Computed values

We ran PBE0@PBE on InLiH2F2 (R3m, rhombohedral) (at a pressure of 8 GPa) and found that its calculated band gap is 4.0 eV.
When KNbO3 (Amm2) (-1.5% biaxial strain in the (100) plane) is calculated with r²SCAN, the calculated band gap is 2.2 eV.